Simulation summary

PBEsol gives KNaAu2Te2 (Amm2) (remark: doubtful: it relaxed to a cell whose proportions differ from the given one's by over 8%) a mean electronic relative permittivity of 6.298, a long-wavelength refractive index (mean over directions) of 2.510 and a lowest optical phonon at the zone centre (negative if imaginary) of -26.27 cm⁻¹.
PBEsol gives MgBeZn4Se2Te4 (Cm) a mean electronic relative permittivity of 7.783 and a long-wavelength refractive index (mean over directions) of 2.790.
r2SCAN gives LiIrSe2 (P-3m1) (with the lattice vectors of LiIrS2) (remark: doubtful) a mean electronic relative permittivity of 14.23 and a long-wavelength refractive index (mean over directions) of 3.772.
AK13 predicts that Ba2GaSbO6 (Fm-3m) (remark: doubtful) has a mean electronic relative permittivity of 4.462 and a long-wavelength refractive index (mean over directions) of 2.112.
PBEsol predicts that Cu2SiS3 (Cmc21) ((010) in-plane biaxial strain of +2.25%) (remark: doubtful) has a mean electronic relative permittivity of 9.353 and a long-wavelength refractive index (mean over directions) of 3.058.
r2SCAN+D3(BJ) predicts that Na2AsPS4 (P1) has a mean electronic relative permittivity of 4.864 and a long-wavelength refractive index (mean over directions) of 2.205.
SOGGA predicts that MgCdO2 (R3m) (P = 2 GPa) (remark: doubtful) has a mean electronic relative permittivity of 5.029 and a long-wavelength refractive index (mean over directions) of 2.243.
PBEsol predicts that NbIrPb (F-43m) (remark: doubtful) has a mean electronic relative permittivity of 24.01 and a long-wavelength refractive index (mean over directions) of 4.900.
PBEsol predicts that MgZnCuInS4 (I-4) (+6.75% shear deformation between [001] and [110]) (remark: doubtful) has a mean electronic relative permittivity of 7.104 and a long-wavelength refractive index (mean over directions) of 2.665.
PBEsol predicts that Mg2SiO4 (P-3m1) has a mean electronic relative permittivity of 2.896, a long-wavelength refractive index (mean over directions) of 1.702 and a birefringence (extraordinary less ordinary index) of 0.027. When Mg2SiO4 (forsterite) is measured, the refractive index is 1.67 (at 589 nm, single value for birefringent crystal). When Mg2SiO4 (forsterite, Pnma) is measured, the size of the birefringence is 0.035 (at 589 nm).
PBEsol predicts that Sc3CuO6 (P-1) ((010) in-plane biaxial strain of +3%) (remark: doubtful) has a mean electronic relative permittivity of 7.142 and a long-wavelength refractive index (mean over directions) of 2.672.
r2SCAN+D3(BJ) predicts that Li3NbO4 (I-42m) has a mean electronic relative permittivity of 3.050, a long-wavelength refractive index (mean over directions) of 1.746 and a birefringence (extraordinary less ordinary index) of -0.012.
r2SCAN predicts that CsRbMg2P2 (P4mm) has a mean electronic relative permittivity of 5.613 and a long-wavelength refractive index (mean over directions) of 2.369.
PBEsol predicts that MgZn3O2S2 (C2) has a mean electronic relative permittivity of 5.328 and a long-wavelength refractive index (mean over directions) of 2.308.
r2SCAN+D3(BJ)-ATM gives CsNaSeF6 (P312) (+2% biaxial strain in the (0001) plane) a mean electronic relative permittivity of 2.065, a long-wavelength refractive index (mean over directions) of 1.437 and a birefringence (extraordinary less ordinary index) of -0.008.
PBEsol predicts that Ga2AlP2N (I-4m2) (remark: doubtful) has a mean electronic relative permittivity of 10.09 and a long-wavelength refractive index (mean over directions) of 3.176.
r2SCAN gives BaCaGeS4 (P21/m) a mean electronic relative permittivity of 4.666 and a long-wavelength refractive index (mean over directions) of 2.160.
PBEsol predicts that CsKCd2Cl4Br2 (I4/mmm) (remark: doubtful) has a mean electronic relative permittivity of 3.689, a long-wavelength refractive index (mean over directions) of 1.921 and a birefringence (extraordinary less ordinary index) of 0.066.
LDA predicts that CsKNb2O6 (R3m) has a mean electronic relative permittivity of 5.050, a long-wavelength refractive index (mean over directions) of 2.247 and a birefringence (extraordinary less ordinary index) of -0.177.
PBEsol gives Sr2GeSe4 (P21/m) (remark: doubtful) a mean electronic relative permittivity of 6.511 and a long-wavelength refractive index (mean over directions) of 2.552.
PBEsol predicts that LaAgO3 (Ama2) has a mean electronic relative permittivity of 6.614 and a long-wavelength refractive index (mean over directions) of 2.572.
PBEsol gives CsNaMgO2 (C2/c) a mean electronic relative permittivity of 3.482 and a long-wavelength refractive index (mean over directions) of 1.866.
r2SCAN+D3(BJ)-ATM predicts that NaP3 (I4/mcm) (remark: doubtful) has a mean electronic relative permittivity of 8.887 and a long-wavelength refractive index (mean over directions) of 2.981.
PBEsol gives LaPdSb (F-43m) (remark: doubtful) a mean electronic relative permittivity of 18.52 and a long-wavelength refractive index (mean over directions) of 4.303.
PBEsol predicts that Lu4O4H3F (Pm) has a mean electronic relative permittivity of 4.619 and a long-wavelength refractive index (mean over directions) of 2.149.
PBEsol gives CsTiO6Cl (P312) ((0001) in-plane biaxial strain of +1.2%) (remark: doubtful) a mean electronic relative permittivity of 4.037 and a long-wavelength refractive index (mean over directions) of 2.009.
PBEsol predicts that BaCaSbF (P4/nmm) (remark: doubtful) has a mean electronic relative permittivity of 6.639 and a long-wavelength refractive index (mean over directions) of 2.577.
PBEsol gives K4InBr5 (I4/m) a mean electronic relative permittivity of 3.235, a long-wavelength refractive index (mean over directions) of 1.799 and a birefringence (extraordinary less ordinary index) of 0.096.
PBEsol gives Cs2Na2HgAs2 (R-3m) (remark: doubtful) a mean electronic relative permittivity of 5.999 and a long-wavelength refractive index (mean over directions) of 2.449.
PBEsol gives Al3Ga2P3Se3 (Pmm2) (remark: doubtful) a mean electronic relative permittivity of 8.105 and a long-wavelength refractive index (mean over directions) of 2.847.
PBEsol gives LiBa2AgP2 (P-6m2) (remark: doubtful) a mean electronic relative permittivity of 11.18 and a long-wavelength refractive index (mean over directions) of 3.344.
HLE16 predicts that Li2PtO3 (C2/m) has a mean electronic relative permittivity of 5.250 and a long-wavelength refractive index (mean over directions) of 2.291.